DFT results

## C15H13Cl3LuN3O [P-1]
r²SCAN+rVV10 results
lutetium electric field gradient (V_zz): 5.43 ×10²¹ V/m²
asymmetry parameter of the electric field gradient at Lu: 0.64
magnitude of e²qQ/h at the Lu site: 458 MHz
frequency of the uppermost Lu NQR line: 93.9 MHz
oxygen electric field gradient (V_zz): -14.5 ×10²¹ V/m²
asymmetry parameter of the electric field gradient at O: 0.63

## LaNiRhSnSb [P4/nmm]
r2SCAN meta-GGA results
formation enthalpy: -0.75 eV/atom

## ZnPdLa [Pnma]
r2SCAN meta-GGA results
Zn 3d PDOS per atom integrated over occupied states: 9.9
centre of gravity of the occupied Zn 3d states with respect to the Fermi energy: -7.25 eV

## BeCr2B2 [P4/mbm]
r2SCAN meta-GGA results
ħω_p (intraband, unscreened): 2.73 eV
smallest principal Drude plasma energy ħω_p: 2.59 eV
solar absorptance at zero transmittance: 48 %
T_lum (film thickness 10 nm): 16 %
hyperbolic spectral bandwidth Δ(ħω): 0.00 eV
average interband ε₂ between 800 and 2500 nm: 19

## Y8AsTe4S3 [R-3m]
r²SCAN+rVV10 results
λ_dip (reflectance): 420 nm
reflectivity at the dip: 22 %

## La5RuIn [P4/mmm]
r2SCAN meta-GGA results
closest La–Ru contact distance: 3.02 Å
distance between nearest lanthanum atoms: 3.29 Å
closest La–In contact distance: 3.59 Å

## Mn2Ag5F12 [C2/m]
r²SCAN+U results
formation enthalpy: -1.87 eV/atom

## NiAs-type baria [P63/mmc]
r2SCAN meta-GGA results
Ba 5p PDOS per atom integrated over occupied states: 5.9
occupied Ba 5p band centre relative to the VBM: -11.05 eV
O 2p PDOS per atom integrated over occupied states: 5.4
occupied O 2p band centre relative to the VBM: -0.93 eV